DFT results

| Crystal | Symmetry | Case | Theory | Remark | Result | experimental value |
|---|---|---|---|---|---|---|
| Mn2Ga2Se5 | P-3m1 | (0001) surface | r2SCAN+rVV10 | - | ionization energy 4.41 eV | - |
| Zr10ON10 | P1 | - | r²SCAN | - | bulk modulus 228 GPa | - |
| thorium hafnium nitride ThHf5N8 | P4332 | - | r²SCAN | - | shear modulus 90 GPa; Young's modulus 237 GPa | - |
| CoBO3 | R-3c | - | r2SCAN+U | - | formation energy -1.88 eV per atom | - |
| barium indium fluoride BaInF5 | P21/c | - | r²SCAN | - | density 5.07 g/cm³; energy above competing phases 21 meV/atom; cohesive energy 4.69 eV/atom | - |
| Rh6GeAs3 | P-6m2 | - | GGA-PBEsol | - | shear modulus 63 GPa; Young's modulus 169 GPa | - |
| intermetallic YNiAl | Pnma | - | GGA-PBEsol | - | calculated band gap 0.00 eV | - |
| calcium yttrium nitride Ca2YN2 | R-3m | - | r2SCAN+rVV10 | - | shear modulus 21 GPa; Young's modulus 57 GPa | - |
| uranium hafnium carbide UHf3C4 | Cmmm | (010) facet | r²SCAN | on the HfC side of (010), N next to Hf, H to C | energy of NH3's fragments side by side in r2SCAN -0.93 eV | - |
| intermetallic Sc5Ir2Ga5 | Immm | - | r²SCAN | - | bulk modulus 111 GPa | - |
| BiSc2SbO8 | P2/c | (21-1) facet | r2SCAN+rVV10 | about 2.1 eV less on a face of like energy | semilocal electron affinity 5.77 eV; semilocal ionisation energy 7.86 eV | - |
| scandium aluminum telluride ScAl3Te6 | P-31c | (21-31) facet | r2SCAN+rVV10 | - | surface energy 0.37 J/m² | - |
| CsLiY2Ge2S6 | R-3 | - | r2SCAN+rVV10 | - | volume 27.1 Å³ per atom | - |
| Ca4Sb2Se3Cl2 | R-3m | - | optB86b-vdW | - | density 3.79 g/cm³; energy above competing phases 34 meV/atom | - |
| Cs2Sc12Ge3S12 | C2/m | - | r²SCAN | - | bulk modulus 61 GPa | - |
| Na12V4O15(O2) | P1 | - | r²SCAN | - | depth of the self-trapped hole's level 2.49 eV; hole self-trapping energy 1.24 eV | - |
| Sr2GaSbO6 | I4/m | - | r2SCAN+rVV10 | - | magnetic moment 0.00 μB per atom | - |
| Mg12Be12Al3Si22P47 | P1 | - | LAK | - | energy above competing phases 98 meV/atom | - |
| zirconium nitride Zr11N12 | R-3m | - | r²SCAN | - | volume 12.4 Å³ per atom | - |
| intermetallic FeIrAl2 | I4/mmm | - | r²SCAN | - | bulk modulus 187 GPa | - |
| Mg3Se2S | P-3m1 | - | DD-r2SCANH with spin-orbit coupling | - | calculated band gap 3.44 eV | - |
| barium tantalum oxide Ba4Ta7O15 | P4/mmm | - | r²SCAN | - | shear modulus 115 GPa; Young's modulus 291 GPa | - |
| potassium metavanadate | P4mm | - | r2SCAN+rVV10 | - | density 3.56 g/cm³; energy above competing phases 67 meV/atom; cohesive energy 5.38 eV/atom | KVO3 (orthorhombic, Pbcm): density 2.9 g/cm³ (directly measured) |
| lithium manganese(III) oxide | P21/c | - | r2SCAN+U | - | magnetic moment 0.00 μB per atom | - |